Calculated properties

With SCAN, we obtain for a neutral Kr interstitial in RbLi2SbSe4 in I-42m (64-atom cell, from the pure elements) (remark: doubtful: it includes the strain energy of another functional's geometry) a formation energy of 1.37 eV.
Calculations on a neutral Hf monovacancy (site 1 of 2) in tetragonal Hf2 N5 Ti1 Zr2 in #107 (50-atom cell, from the pure elements) with PET-MAD-S 1.6 (machine-learned potential) yield a formation energy of 1.57 eV.
With r2SCAN, we obtain for a neutral Cu-on-Sc antisite in ScCu4Al in F-43m (24-atom cell, from the pure elements) a formation energy of 2.10 eV.
Calculations on a neutral Na-on-Be antisite in NaBeP in P63/mmc (54-atom cell, from the pure elements) with PET-OMat-S (machine-learned potential) yield a formation energy of 2.36 eV.
Calculations on a neutral Ti monovacancy (site 2 of 2) in orthorhombic O1 Ti3 Zn1 in #63 (30-atom cell, from the pure elements) with r2SCAN yield a formation energy of 2.34 eV.
With r²SCAN+D4, we obtain for a neutral Bi monovacancy in tetragonal As1 Ba1 Bi1 Cu1 in #129 (32-atom cell, from the pure elements) (remark: doubtful) a formation energy of 0.64 eV.
Calculations on neutral C in an interstitial position in tetragonal Ga5 Pt1 Rh4 in #123 (40-atom cell, from the pure elements) with r2SCAN yield a formation energy of 3.06 eV.
Calculations on a neutral Se vacancy in BaAg2InSe4 in I-42m (32-atom cell, from the pure elements) with PBEsol yield a formation energy of 1.06 eV.
With SevenNet-l3i5 (machine-learned potential), we obtain for a neutral Ga vacancy in Y2GaSi2 in P4/mbm (30-atom cell, from the pure elements) a formation energy of 1.51 eV.
With r2SCAN, we obtain for a neutral Sr monovacancy (site 1 of 3) in tetragonal O7 Ru1 Sr3 Ti1 in #107 (48-atom cell, from the pure elements) (remark: doubtful) a formation energy of 5.77 eV.
With vdW-DF-cx, we obtain for a neutral Pd antisite on the Se site (site 1 of 3) in monoclinic Nb2 Pd1 Se6 in #12 (45-atom cell, from the pure elements) (remark: doubtful: it includes the strain energy of another functional's geometry) a formation energy of 2.16 eV.
Calculations on a neutral Ba monovacancy in tetragonal Al2 Ba1 Sn2 in #129 (30-atom cell, from the pure elements) with optB88-vdW (remark: doubtful: it includes the strain energy of another functional's geometry) yield a formation energy of 2.33 eV.
With PET-OMat-S (machine-learned potential), we obtain for a neutral Ni-on-Fe antisite (next to 4 Co, 4 Ni and 4 Pt) in Fe2CoPt2Ni3 in P4mm (32-atom cell, from the pure elements) a formation energy of 0.39 eV.
With r²SCAN+D3(BJ)-ATM, we obtain for a neutral P self-interstitial in orthorhombic ordered Ga0.375Al0.625P in #38 (32-atom cell, from the pure elements) a formation energy of 3.72 eV.
With PBEsol, we obtain for a neutral La interstitial in La2OS2 in Ibam (30-atom cell, from the pure elements) a formation energy of 2.56 eV.
Calculations on a neutral O monovacancy in cubic O4 Sc2 Sr1 in #227 (56-atom cell, from the pure elements) with r2SCAN (remark: doubtful: it includes the strain energy of another functional's geometry) yield a formation energy of 6.71 eV.